Calculated properties

- (101)-oriented α-cristobalite SiO2 with 4.9 × 10¹⁴ surface OCH3 groups/cm², surface O atom (bonded to Si, and to Al of the adsorbate; 1.5 Å below the adsorbate-free surface's top heavy atom) beside reacted AlCl3 (split into AlCl2 (on O) and CH3Cl (with CH3 from the slab, with no bond to the surface)), θ = 0.61 nm⁻²: r2SCAN+rVV10 (remark: other products may be lower) bond length O-Si 1.59 Å, bond length O-Al (to the adsorbate) 1.70 Å
- OH- and NH-covered beta-phase Si3N4(0001) (6.0 and 6.0 per nm², respectively), surface O atom (bonded to Si, and to Hf of the adsorbate; 0.2 Å above the adsorbate-free surface's top heavy atom) beside reacted HfCp(NMe2)3 (turned into C11H24HfN3 (with H from the slab, on O)), θ = 0.67 nm⁻²: r2SCAN+rVV10 (remark: the surface is metastable, as it has a lower form; other products may be lower) bond length O-Si 1.60 Å, bond length O-Hf (to the adsorbate) 2.22 Å